Q: What does DFT (PBEsol) give for Zn substituting for Fe (next to 4 Fe and 4 Sn) in Fe3Sn [Fm-3m] (8.33% Zn)?
A: The density of electronic states g(E) within roughly 0.4 eV on either side of the Fermi level is 0.820 states/eV per atom, the spin polarization around the Fermi energy is -37.72 %, the total spin magnetic moment of the cell is 23.46 μB and the largest atomic spin magnetic moment is 2.533 μB.

Task: estimate the DFT (PBEsol) result for a Ta(Nb) center (8-fold site) in Nb6Si5 [C2/c] (1 out of 24).
Answer: density of electronic states g(E) within roughly 0.4 eV on either side of the Fermi level 0.528 states/eV per atom

Q: What does r2SCAN meta-GGA give for a Co(Ir) center in AlIr2Mg3Y3 [P31m] (1 out of 6)?
A: The density of electronic states g(E) within roughly 0.4 eV on either side of the Fermi level is 0.613 states/eV per atom.

Task: estimate the r2SCAN meta-GGA result for Cu3NiSi4Zr2 [P-4m2].
Answer: density of electronic states g(E) within roughly 0.4 eV on either side of the Fermi level 0.233 states/eV per atom